{"compound": "NiSi", "space_group": "Pnma", "system": "Be-on-Si substitution (Be_{Si})", "method": "PBEsol on r²SCAN geometries", "remark": "not checked against measurements", "solution energy (against bulk Be and bulk Si) [eV]": 0.61}
{"compound": "non-crystalline LaAlO3", "system": "one H2O molecule, at one cell's lowest site, centred 2.27 Å from the nearest atom of the undisturbed glass, closest contact H to O 1.53 Å", "method": "r²SCAN on r²SCAN+rVV10 geometries", "remark": "not checked against measurements; a learned potential made the glass; for the intact gas, which may also react with the glass", "solution energy (from the free gas, negative if bound) [eV]": -0.81}